{"formula": "rutile TiO₂", "xc": "AM05", "lowest optical phonon at the zone centre (negative if imaginary) [cm⁻¹]": -53.72}
{"formula": "AlTaC₂", "sg": "P3m1", "xc": "PET-OMat-S (machine-learned potential)", "lowest optical phonon at the zone centre (negative if imaginary) [cm⁻¹]": 59.35}
{"formula": "CsH₂PO₃Te", "sg": "Cm", "xc": "PBEsol", "lowest optical phonon at the zone centre (negative if imaginary) [cm⁻¹]": 65.19, "mean electronic relative permittivity": 3.314, "long-wavelength refractive index (mean over directions)": 1.820}
{"formula": "CdHgTe₂", "sg": "P3m1", "case": "(0001) in-plane biaxial strain of +1.5%, no out-of-plane cell relaxation", "xc": "LDA", "lowest optical phonon at the zone centre (negative if imaginary) [cm⁻¹]": 24.27}
{"formula": "CoPtAl", "sg": "F-43m", "xc": "EAM (force field)", "lowest optical phonon at the zone centre (negative if imaginary) [cm⁻¹]": 195.5}
{"formula": "ZrB2", "sg": "P6/mmm", "case": "on the lattice of TaB2", "xc": "PET-OMat-S (machine-learned potential)", "lowest optical phonon at the zone centre (negative if imaginary) [cm⁻¹]": 537.4}
{"formula": "cubic perovskite CsSnBr₃", "xc": "MACE-MPA-0 (machine-learned potential)", "lowest optical phonon at the zone centre (negative if imaginary) [cm⁻¹]": 17.92}
{"formula": "antifluorite Li₂O", "case": "(001) in-plane biaxial strain of +1.2%", "xc": "r²SCAN+D3(BJ)", "remark": "doubtful", "lowest optical phonon at the zone centre (negative if imaginary) [cm⁻¹]": 469.0}